Computed values

## ordered Sb2Te0.5Se2.5 (space group #8)
BEEF-vdW results
G_VRH: 11.55 GPa
VRH-averaged elastic modulus E: 27.90 GPa
highest zone-center phonon frequency of the computed cell: 193.2 cm-1
mixing enthalpy with respect to R-3m Sb2Te3 and R-3m Sb2Se3: -3.697 meV/atom
Poisson's ratio (Voigt–Reuss–Hill average): 0.208

## TiMo11 (010) surface (space group #65), film 19.9 angstroms in thickness
HSE06 hybrid DFT results
remark: doubtful: it includes the strain energy of another functional's geometry
surface energy per unit area: 3.24 J/m²

## In4GaAlSb6 (space group C2), Si substituting for In (site 2 of 4), 1 in 12
DFT (PBEsol) results
electronic density of states near the Fermi level (within about 0.4 eV): 0.409 states/eV per atom

## Fr2NbBr6 (space group Fm-3m)
r2SCAN+SOC results
formation energy: -1.65 eV/atom